{"formula": "CoCl2(10-14)", "case": "top Co atom (originally bonded to 5 Cl) carrying 2 dmae (the surface has 2 Cl fewer; dmae = 2-dimethylaminoethoxide), 1.49 nm² cell", "xc": "r²SCAN+rVV10", "Bader charge of the Co atom [e]": 1.26, "total Bader charge of the ligands [e]": -1.07, "outward displacement of the Co atom [Å]": -0.17, "length of the Co atom's shortest bond to the surface [Å]": 2.30, "number of the Co atom's remaining bonds to the surface": 3}
{"formula": "ordered Mg0.75Cd0.25Te", "sg": "P-43m", "case": "Co(Cd), atomically ordered alloy", "xc": "r²SCAN+rVV10", "Bader charge of the Co atom (defect charge +1) [e]": 0.66, "Bader charge of the Co atom (defect charge 0) [e]": 0.66, "Bader charge of the Co atom (defect charge -1) [e]": 0.38}
{"formula": "monoclinic As2Se3", "sg": "P21/c", "case": "Co(As), 4e site, 3-fold Se coordination, ⟨d⟩ = 2.42 Å", "xc": "r²SCAN+rVV10", "Bader charge of the Co atom (defect charge -1) [e]": 0.75}
{"formula": "α-As2Te3", "sg": "C2/m", "case": "Co on As's site, on the 4i site with 6 Te neighbours at a mean 2.88 Å", "xc": "r²SCAN+rVV10", "Bader charge of the Co atom (defect charge 0) [e]": 0.26}